- one Ta atom on free-standing pristine monolayer 1H-WS2: HSE06+rVV10 on r2SCAN+rVV10 geometries (remark: not checked against measurements; a trap on the path costs more to leave; assumes that the spin changes freely) energy barrier for passing through the monolayer from the landing site 1.57 eV